Simulation summary

With r²SCAN, we obtain for Al3Ta (I4/mmm) (D0₂₂-type, [1-10] shear on (110), only the resolved shear stress nonzero) a shear modulus (at small strain) of 84 GPa.
With ωB97M-V/C-PCM//B3LYP-D4, we obtain for GeH2(OH)–SiH3 + H2O (aqueous Ge–Si cleavage assisted by NH3, SiGe cluster model) (microsolvated by 3 additional H2O, c(etchant) = 1 mol/L, direct path without an adduct) (remark: this method missed its lab check; ωB97M-V's barriers for Ge and SiGe are far above those from measured etch rates) a Gibbs energy barrier at 25 °C (largest rise from the reactants or any minimum reached first) of 127.2 kJ/mol and a log10 of the Eyring rate per bond in s⁻¹ (25 °C, 1 mol/L of etchant) of -9.5.
With HSE06-D3(BJ)//r²SCAN+rVV10 with a ωB97M-V cluster correction, we obtain for the etch step (*N)SiF3 + HF(g) + H2O(g) → *NH + H2O(g) + SiF4(g) (HF breaking the last Si-N back bond, with H2O as the proton's relay; once the site has reacted with 2 HF) on β-Si3N4(0001) slab capped with 6.0 OH/nm² and 6.0 NH/nm² (cell area 1.50 nm²) (remark: r2SCAN+rVV10 missed its lab check on barriers; the adsorbed state has already changed a bond; the reference surface relaxed to a lower form; the surface is metastable, as it has a lower form) an activation barrier (from the adsorbed state) of 1.59 eV.
With r²SCAN, we obtain for the (F_O–Si_In) defect complex in bixbyite In2O3 (charge +2, C1 symmetry, local vibrational mode: the 5th highest of 5, in a phonon gap) (remark: may lie within the host's longitudinal optical band) a share of the mode's kinetic energy (on the defect's F) of 0.22, a share of the mode's kinetic energy (on an O 1.69 Å from the defect's Si) of 0.16, a share of the mode's kinetic energy (on an O 1.70 Å from the defect's Si, the higher in share of 2 such) of 0.12, a share of the mode's kinetic energy (on the defect's Si) of 0.06, a share of the mode's kinetic energy (on an O 1.67 Å from the defect's Si) of 0.04 and a share of the mode's kinetic energy (on an In 2.21 Å from the defect's F) of 0.03.
Calculations on an O atom (of a hydroxyl; neighbours In at 2.22 Å (which has 5 O), In at 2.23 Å (5 O), In at 2.23 Å (6 O); H at 1.019 Å; 1.02 Å from the defect) at interstitial H (charge +1; as a hydroxyl; nearest metals Ga at 2.4 Å, In at 2.6 Å, In at 2.6 Å, In at 2.7 Å and In at 2.9 Å) in amorphous In-Ga-O with In:Ga = 1:1 with LAK ΔSCF on r²SCAN geometries (remark: a learned potential made the glass; without the cell's charged background, about 0.2 eV higher per unit of positive charge) yield a core-level O 1s binding-energy shift (relative to its element's mean in the defect-free film) of 1.54 eV.
Calculations on an O atom (neighbours In at 2.07 Å (which has 7 O), In at 2.20 Å (6 O), In at 2.22 Å (6 O), In at 2.44 Å (6 O)) in amorphous In-Ga-O with In:Ga = 2:1 (melt-quench model no. 8, without defects, 1 eV smearing, energy calibration from the experimental ZnO peak position) with r²SCAN with a full core hole (remark: not checked against measurements; a learned potential made the glass) yield a peak cross-section of the O K-edge absorption (1st of 3 peaks) of 0.92 Mb, a peak cross-section of the O K-edge absorption (2nd of 3 peaks) of 0.74 Mb and a peak cross-section of the O K-edge absorption (3rd of 3 peaks) of 0.81 Mb.
Calculations on the 11 O atoms (those within 4 Å of the defect) at an O vacancy (charge +2; the missing O was bonded to 4 Zn; nearest metals Zn at 1.9 Å, Zn at 2.1 Å, Zn at 2.4 Å, Zn at 3.0 Å and Zn at 3.3 Å) in amorphous Ga-Zn-O with Ga:Zn = 1:2 with r²SCAN (remark: not checked against measurements; a learned potential made the glass; without the cell's charged background, about 0.2 eV higher per unit of positive charge) yield a mean initial-state O 1s binding-energy shift (relative to the same atoms without the defect) of 0.00 eV.
With r²SCAN with HSE06 band edges, we obtain for Sr on Hf's site in monoclinic HfO2 (P21/c) (remark: a further charge may be stable) a highest stable charge of 0.00 e.
With r²SCAN, we obtain for the Si_2O≡Si• dangling bond with added NH2, near the HfO2/Si(001) interface (at a depth of 0.6 Å in Si, measured from interface 2 between its lower (001) face and HfO2) (remark: one site in one model; the site was built around H, so may be tight; a lower structure may be missing; the passivant also bonds to other atoms; its depth differs with its charge; not checked against measurements) a binding energy (positive if bound) relative to a free NH2 radical (charge 0 before and after) of 4.27 eV, a binding energy (positive if bound) relative to a free NH2 radical (Fermi level at the VBM of Si) of 4.27 eV, a binding energy (positive if bound) relative to a free NH2 radical (Fermi level at mid-gap of Si) of 4.27 eV and a binding energy (positive if bound) relative to a free NH2 radical (Fermi level at the CBM of Si) of 4.26 eV.
Calculations on a substitutional fluorine impurity (F_O) in an amorphous oxide of In and Ga in the atomic ratio 1:2 (O site, first coordination shell in the undefected structure: 3 Ga at 1.87, 1.88, 2.04 Å) with DD-PBE0 (remark: a learned potential made the glass; not checked against measurements; one site in one model; includes a lasting rearrangement of the glass) yield a Fermi level, counted upwards from the conduction band minimum, at which the ion takes two electrons and parts into a neutral O vacancy and a distant ion (charge +1) of 0.26 eV.
Calculations on Cr on Ge's site in Ge4SeS3 (P-1) (an ordered alloy, on the 2i site with 2 S + 1 Se neighbours at a mean 2.48 Å) with DD-RSH-CAM (remark: this charge state isn't settled) yield a distance from the Cr atom to its nearest neighbour, S (charge 0) of 2.46 Å, a displacement of the Cr atom from the lattice site (charge 0) of 0.67 Å, a distance from the Cr atom to its nearest neighbour, S (charge -2) of 2.50 Å and a displacement of the Cr atom from the lattice site (charge -2) of 0.82 Å.
With r²SCAN, we obtain for the (Hf_Ga–N_O) defect complex in monoclinic Ga2O3 (charge 0, on the O site with 4 Ga at 1.87 to 2.07 Å and the Ga site with 6 O at 1.94 to 2.07 Å, atom: N with 3 Ga at 1.86 to 2.00 Å and 1 Hf at 2.10 Å, part of the defect) a Bader charge of N (ground state) of -1.64 e.
With r²SCAN on HSE06 geometries, we obtain for Cl on C's site next to P on Si's site in 4H-SiC (P63mc) (4H polytype, charge +1, spin 1/2, on the hexagonal site of C and the hexagonal site of Si, about Cs symmetry) a net spin on all the C atoms of 0.27 electrons, a net spin on all the Cl atoms of 0.02 electrons, a net spin on all the P atoms of 0.00 electrons and a net spin on all the Si atoms of 0.71 electrons.
Calculations on an O atom (bonded to 1 Ga and 2 Zn at 1.82 to 1.93 Å) in amorphous In-Ga-Zn oxide (In:Ga:Zn = 3:2:1) (defect-free, quenched sample 4) with r²SCAN with semicore states (remark: such values missed their lab check; a learned potential made the glass) yield a quadrupole coupling C_Q of ¹⁷O of -3.87 MHz.
With rev-vdW-DF2, we obtain for an ordered monolayer of the alcohol C18H38O (R-OH → RO* + H*, R = octadecyl, H* on a surface anion) on bare GaN(10-10) surface (coverage 3.04 molecules nm⁻², 1 per surface cell) a number of gauche bonds in the tails of 0 per cell, a mean number of bonds to the surface of 1 per molecule and a bond length from the molecule's O to the surface's Ga of 1.85 Å.
Calculations on the reaction O-Ti(OiPr)3* + H2O → O-Ti(OH)(OiPr)2* + iPrOH (co-reactant's ligand exchange; following O-H* + Ti(OiPr)4 → O-Ti(OiPr)3* + iPrOH; the grafted Ti is bonded to two O and one OH of the surface) on hydroxylated m-ZrO2(001) with 7.5 bridging OH per nm² (cell area 1.07 nm²) with HSE06-D3(BJ)//r²SCAN+rVV10 (remark: r2SCAN+rVV10 missed its lab check on barriers; a lower path may exist; the barrier may be largely the molecule's release from another site) yield an activation barrier (from the adsorbed state) of 1.56 eV, a transition-state energy (relative to the separated reactants) of 0.72 eV and a reverse barrier (from the adsorbed products) of 1.37 eV.
With r²SCAN + T-matrix and Boltzmann transport, we obtain for Y_B in c-BAs (1E20 defects/cm3 of charge +2, Y relaxes away from the ideal site, phonon scattering by carriers not included) (remark: this method missed its lab check on dopants that give free carriers; rough, as its electronic state depends on the k-points; sensitive to a small gap between the defect's levels) a lattice thermal conductivity at 300 K (with only the defect's mass change) of 185 W/(m K) and a lattice thermal conductivity at 300 K (with only the defect's force-constant change) of 89.6 W/(m K).
With r²SCAN, we obtain for Ar bound to the Al vacancy in Al2Pt (Fm-3m) (remark: not checked against measurements; the lowest interstitial has a host atom off its site, which may take a high barrier to reach; in the undisturbed crystal it would dissolve less, bind to vacancies much more strongly and perhaps move faster) a log10 of the vacancies per host atom needed to trap half of the Ar (100 °C) of -14.6, a log10 of the vacancies per host atom needed to trap half of the Ar (400 °C) of -7.8 and a log10 of the vacancies per host atom needed to trap half of the Ar (800 °C) of -4.6.
Calculations on the reaction Al(CH3)2Cl* + RuCl4* → Al(CH3)2Cl2* + RuCl3* on the Al/Ru-terminated RuAl(110) surface with rev-vdW-DF2 (remark: this method puts whole depositions too far uphill; a bond is so stretched that an adsorbate may be little more than its pieces) yield a reaction energy (each species adsorbed separately) of 0.60 eV.
With r²SCAN ΔSCF, we obtain for La on Hf's site next to W on Hf's site in HfZrO4 (Pc) (polar orthorhombic phase, Hf and Zr in alternate (001) planes, charge +1, atom: Zr with 7 O at 2.01 to 2.30 Å, 3.5 Å from the defect) (remark: such values missed their lab check, which had only other elements) a core-level Zr 3d binding-energy shift (relative to the perfect crystal) of 0.22 eV, an initial-state part of the Zr 3d shift (relative to the perfect crystal) of 0.23 eV and a final-state (screening) part of the Zr 3d shift (relative to the perfect crystal) of -0.01 eV.
With LAK on r²SCAN geometries, we obtain for an O atom (bonded to 3 Ga; 2.70 Å from the defect) at an O vacancy holding two H (charge +2; as one H on metal and a hydroxyl; the missing O was bonded to 2 Ga and 1 Zn; nearest metals Zn at 1.7 Å, Ga at 1.8 Å, Ga at 3.1 Å, Ga at 3.3 Å and Ga at 3.3 Å) in amorphous Ga-Zn oxide (Ga:Zn = 2:1) (remark: such values missed their lab check; a learned potential made the glass; includes a lasting rearrangement of the glass) a quadrupole coupling C_Q of ¹⁷O of 5.88 MHz.
Calculations on the band of the Si-O stretch of O bonded to Ru and Si (one mode per cell) at the reacting site after the step O-H* + Ru(EtCp)(dmpd) → O-Ru(EtCp)* + Hdmpd (dmpd = 2,4-dimethylpentadienyl) on (101) surface of α-cristobalite SiO2 with 4.9 Q³ silanols/nm² (1.6 nm² surface cell) with r²SCAN+rVV10 (remark: the product may have lower forms) yield a share of the named motion in the band of 76 %.
Calculations on a single Zr adatom at a B-type step on Zr(0001) with transition-state theory on RPBE with PBEsol's prefactor (remark: the same calculation in r2SCAN+rVV10 missed its lab check on barriers; the program warned about an electronic state; the slab's magnetism may be an artefact) yield a rate per path of hopping along the step's foot (25 °C) of 1.8e+08 s⁻¹, a rate per path of hopping along the step's foot (100 °C) of 1.1e+09 s⁻¹, a rate per path of hopping along the step's foot (250 °C) of 9.7e+09 s⁻¹ and a rate per path of hopping along the step's foot (400 °C) of 3.1e+10 s⁻¹.
Calculations on the ligand transfer O* + SiF4 → O-SiF3* + F*, which hands F to a top Sn atom (originally bonded to 5 O) on SnO2 (rutile, P4₂/mnm, clean (110) surface) (1.29 nm² supercell) with r²SCAN+rVV10 (remark: sensitive to the slab's thickness) yield a F-Sn distance at the transition state (a bond that the reaction forms) of 2.13 Å, a Si-O distance at the transition state (a bond that the reaction forms) of 1.81 Å, a Si-F distance at the transition state (a bond that the reaction breaks) of 1.78 Å and a lower bound on the transition state's imaginary frequency of 44 cm-1.
Calculations on C on N's site with added H near the interface of pseudomorphic Al0.25Ga0.75N on GaN(0001) (4.2 Å into the GaN from interface 1, the Ga face, (0001), of GaN against Al0.25Ga0.75N) with r²SCAN (remark: one site in one model; not checked against measurements) yield a binding energy (positive if bound) relative to a free H atom (charge 0 before and after) of 3.20 eV, a binding energy (positive if bound) relative to a free H atom (Fermi level at the VBM of GaN) of 3.20 eV, a binding energy (positive if bound) relative to a free H atom (Fermi level at mid-gap of GaN) of 2.43 eV and a binding energy (positive if bound) relative to a free H atom (Fermi level at the CBM of GaN) of 1.25 eV.
With harmonic transition-state theory on optB88-vdW//rev-vdW-DF2, we obtain for SiH3Cl* dissociation to SiH3* and Cl* on CH3CH(CH3)O-precovered (4.4 nm⁻²), Si-terminated C54-TiSi2(111) (supercell area of 1.36 nm²) (remark: the same calculation in rev-vdW-DF2 missed its lab check on clean surfaces' barriers; the surface itself rearranges; the layer rearranges into a lower form than its reference; an adsorbed state may be short-lived; the layer has a lower arrangement that the search missed; the saddle has no imaginary mode on a rigid slab; counts from the reactant's rearranged layer; the top may be too high, as its layer is in a higher form than the reactant's; the search may have missed a lower arrangement of the layer; further bonds break past the saddle) a log10 of the forward rate constant in s⁻¹ (200 °C) of 0.1, a log10 of the forward rate constant in s⁻¹ (300 °C) of 1.8 and a log10 of the forward rate constant in s⁻¹ (400 °C) of 2.9.
With r²SCAN+rVV10, we obtain for polar orthorhombic (Pca21) Hf0.5Zr0.5O2 with Sc on 6.25% of the cation sites and Cl on 3.12% of the anion sites (stress-free, one quasi-random Hf15Zr15Sc2O62Cl2 cell) an effective coordination number of O of 3.4, a mean bond length of O of 2.140 Å, an effective coordination number of Cl of 3.1 and a mean bond length of Cl of 2.459 Å.
With r²SCAN+rVV10, we obtain for the reaction O-H* + Al2Cl6 → O-Al2Cl5* + HCl (first ligand exchange) on hydroxylated α-Al2O3(0001) surface bearing 15.3 bridging OH per nm² (cell area 1.37 nm²) (remark: this method missed its lab check on barriers; a barrierless path may exist; a higher saddle may lie on the way; other bonds change too) a reverse barrier (from the adsorbed products) of 0.59 eV.
With DD-r²SCAN + one-dimensional multiphonon theory with HSE06 coupling, we obtain for Ge on Zn's site in ZnTe (F-43m) (net spin 0 μB at charge +2 and 1 μB at charge +1) (remark: other routes probably dominate; depends on where the coupling is taken; such values missed their lab check badly, and real capture can be far faster) a direct multiphonon capture cross-section at 300 K (hole capture at charge +1) of 4.8e-20 cm².
Calculations on an added O atom (bonded to 1 Ga at 1.88 Å and 2 In at 2.15 to 2.16 Å; 6.4 Å into the amorphous InGaZnO4 from the interface) at interstitial O (charge -2; 6.4 Å into the amorphous InGaZnO4 from the interface) in a stack of bilayer of a-Al2O3 on top of a-InGaZnO4 with r²SCAN ΔSCF on HSE06 geometries (remark: atoms' shifts narrowly missed their lab check; one small model of the interface; includes a wider rearrangement of the stack) yield a core-level O 1s binding-energy shift (relative to the mean line inside the amorphous InGaZnO4 without the defect) of -1.30 eV.
With rev-vdW-DF2//r²SCAN+rVV10, we obtain for the etch step *GeCl2 + HCl(g) → *GeCl2-Cl + H (on 1 O) (HCl splitting its H-Cl bond; once the site has reacted with 2 HCl) on bare (110)-oriented rutile GeO2 surface (cell area 1.07 nm²) (remark: not checked against measurements; sensitive to the slab's thickness) an activation barrier (from the adsorbed state) of 1.03 eV, a transition-state energy (relative to the separated reactants) of 0.56 eV and an overall barrier (largest rise from any state to a later one) of 1.03 eV.
Calculations on the gas-phase silylation MoI4 + SiH2Cl2 → Mo(SiHCl2)I3 + HI with transition-state theory with Eckart tunneling on PW6B95-D3(BJ)//ωB97X-D3(BJ) (ωB97X-V for some structures) (remark: not checked against measurements) yield a log10 of the rate constant in cm³ molecule⁻¹ s⁻¹ (100 °C, high-pressure limit) of -29.0, a log10 of the rate constant in cm³ molecule⁻¹ s⁻¹ (200 °C, high-pressure limit) of -25.9, a log10 of the rate constant in cm³ molecule⁻¹ s⁻¹ (300 °C, high-pressure limit) of -23.9 and a log10 of the rate constant in cm³ molecule⁻¹ s⁻¹ (400 °C, high-pressure limit) of -22.4.